- Ru(0001)-p(2×2)-O (θ = 1/4, hcp sites), Se atom (in HSe; bonded to H, and to 3 Ru of the surface) of reacted H2Se (split into HSe (on Ru) and H (on Ru)), coverage 0.99 per nm²: PBEsol ΔSCF on r²SCAN+rVV10 geometries (remark: its lab check passed, but had no case like this; its calibration, in a metal, may not carry over; other products may be lower) BE(Se 3d5/2) relative to the Fermi edge with single-line experimental calibration 54.49 eV
- Si(111), with one OH on each top Si atom, reaction O-H* + SiMe3(NMe2) → O-SiMe3* + HNMe2 (first ligand exchange), 1.15 nm² cell: HSE06-D3(BJ)//r²SCAN+rVV10 (remark: not checked against measurements) adsorption energy before reaction (negative if bound) -0.74 eV, reaction energy from separated reactants to separated products -0.95 eV, energy of the adsorbed products relative to the separated reactants, before desorption -1.33 eV, ΔE_des of the gaseous product 0.38 eV
- SiO2 (amorphous, OH surface density 4.1/nm²), etch step (*O)3SiF + ClF3(g) → (*O)2SiF2 + *OClF2 (ClF3 breaking the Si-O back bond), at the Si that starts bonded to F at 1.59, O at 1.60, O at 1.61 and O at 1.63 Å, whose 1.63 Å bond breaks, 1.45 nm² cell: r²SCAN+rVV10 (remark: one patch of a glass that a learned potential made; one site of one small amorphous model; the reference surface relaxed to a lower form; the surface is metastable, as it has a lower form) zero-point contribution to the activation barrier measured from the adsorbed reactant -0.02 eV, ΔE_ZPE of the transition state vs. separated reactants 0.01 eV, zero-point contribution to the adsorption energy of the reactant 0.03 eV, ZPE correction to the reaction energy (separated reactants → product) 0.01 eV
- Sc(Me-amd)2 adsorbed on Sc/Si-terminated ScSi(010) (axes c < a < b), Me-amd: N,N'-dimethylacetamidinate: rev-vdW-DF2 (remark: this method missed its lab check; the program warned about an electronic state) reaction energy to form it from solid scandium and gaseous CH4, NH3 and H2 3.09 eV
- an isolated pair of neutral Fe and Tc atoms, lowest electronic state found: scalar-relativistic r²SCAN HOMO energy at 0.25 Å -3.27 eV, HOMO energy at 0.3 Å -4.37 eV, HOMO energy at 0.35 Å -3.97 eV, HOMO energy at 0.4 Å -3.52 eV, HOMO energy at 0.45 Å -3.62 eV, HOMO energy at 0.5 Å -3.76 eV
- bare Mo(110), reaction hexyne → C6H9* + H* (by C-H scission; hexyne = 3-hexyne), 1.12 nm² cell: r²SCAN+rVV10 d_TS(C–H) of the bond cleaved in the reaction 1.64 angstrom, lower bound on the magnitude of the imaginary vibrational frequency at the transition state 948 cm⁻¹, zero-point energy difference between the transition state and the separated reactants -0.20 eV
- bare NiSi(010), in the setting Pnma, whose b is the shortest axis, Cl atom (in Cl3MoO; bonded to Mo) of reacted MoOCl4 (split into Cl3MoO (on Ni and Si) and Cl (on Si)), coverage 0.89 per nm²: r²SCAN on r²SCAN+rVV10 geometries (remark: the thin slab distorts; the surface is metastable, as it has a lower form; other products may be lower) atoms-in-molecules (AIM) charge on Cl in the ground state -0.46 e, Q_Bader of Cl (final state, incl. core-hole charge) 0.03 e, adsorbate Bader electron gain in the core-hole state (overstates charge transfer) 0.83
- O in place of one Rh atom 0.8 Å below the Si-terminated MnP-type RhSi(011) surface, axes b < a < c, O relaxes off the site: rev-vdW-DF2 vertical offset of O above the highest atoms of the clean substrate 0.97 angstrom, off-site relaxation distance of oxygen 1.86 angstrom, r(O–nearest Si) 1.72 angstrom, Bader net atomic charge Q(O) -1.54 e, maximum relaxation distance of any host atom 1.02 angstrom
- the reaction SiHF3* → SiHF2* + F* on Si-terminated NiSi2(111): RPBE//rev-vdW-DF2 (remark: not checked against measurements) reaction energy with each species adsorbed separately -0.31 eV
- defect complex V_O + 2 F near the heterointerface of an amorphous SiO2 film on amorphous InGaZnO4, 0.3 Å into the amorphous SiO2 from interface 1: r²SCAN (remark: one site in one model; shallow levels aren't counted) stable charge state at the a-InGaZnO4 VBM 1 e, q(E_F = E_CBM), a-InGaZnO4 0.00 e
- gaseous MoCp(NO), name: (cyclopentadienyl)(nitrosyl)molybdenum: PBE0-D3(BJ)//ωB97X-D3(BJ) (remark: not checked against measurements; a ground state's spin is unsure) vertical IP 6.63 eV, adiabatic ionization potential 6.41 eV, vertical electron affinity 1.07 eV, electron affinity E(optimized neutral) − E(optimized anion) 1.29 eV
- the reaction Ir(acac)* + O* → Ir* + CH3C(O)2CHC(CH3)O* on Ir(211), acac: acetylacetonate: optB88-vdW//rev-vdW-DF2 (remark: this method puts whole depositions too far uphill) reaction energy with each species adsorbed separately 1.04 eV